Calculated properties

| crystal | symmetry | functional | result |
|---|---|---|---|
| Y2Zr2GeSi | P4mm | DFT-PBEsol | elastic constant C33 184.7 GPa; elastic constant C44 49.56 GPa; Drude plasma energy (mean over directions) 3.122 eV; Drude plasma energy (along c) 2.359 eV; resistivity times mean free path, ρλ (mean over directions) 16.84 10⁻¹⁶ Ω m²; resistivity times mean free path, ρλ (in the basal plane) 13.98 10⁻¹⁶ Ω m² |
| SiSn | I213, cubic | DFT-HSE06 | volume 24.1 Å³/atom |
| AgAlSnS4 | I-4, tetragonal | DFT-HSE06 | calculated smallest direct gap 2.859 eV |
| In2Ga2PNAs2 | Pm, monoclinic | MS1 | volume 21.7 Å³/atom |